Calculations on PoSe₂ [C2/m] with r2SCAN+D3(BJ) yield an average nearest-neighbor distance at the 2-coordinate Po site of 2.907 Å.
In the lab, unstrained HgSe (F-43m) shows a band gap of 0.0 eV (zero-gap material). With evGW@r2SCAN, we obtain for cinnabar-type mercury selenide (+2.4% shear strain between [11-20] and [1-100]) a calculated E_g^dir of 1.739 eV and a median of the optical transition energies of 4.516 eV.
Calculations on GeHgMn₂O₆ [R3] with PBEsol yield a volume per atom of 10.8 Å3/atom.
Calculations on Al₂Ni₃ [P4/mbm] (at 6 GPa) with r²SCAN yield a density of states N(E) averaged over approximately E_F ± 0.2 eV of 0.524 states/eV per atom.
Calculations on GaMgO₄Sc [R3m] with r²SCAN (remark: without LO-TO splitting) yield a highest-frequency Γ mode without LO–TO splitting of 685 cm-1.
Calculations on AgHgKS₂ [C2/m] (-1.5% biaxial strain in the (010) plane) with SevenNet-l3i5 (machine-learned potential) yield a volume per atom of 28.0 Å3/atom.
Calculations on MgO₃Zn₂ [P3m1] with OFR2 yield a volume per atom of 11.8 Å3/atom.
With HSE06, we obtain for AlPt₂Sc₂ [Immm] a volume per atom of 18.2 Å3/atom.